a MoP(10-10) slab (P-6m2, no. 187) (WC-type structure, 16.8 Å slab cleaved between planes 1.87 Å apart into P- and Mo-terminated faces, reconstructed in a 6.36 × 6.47 Å cell, Mo-terminated face, P atom 0.90 Å below the outermost atom) was studied in DFT (r2SCAN) (remark: r2SCAN probably overstates the clean faces' magnetism), where its Bader charge equals -0.82 e and its shortest P-Mo distance equals 2.407 Å.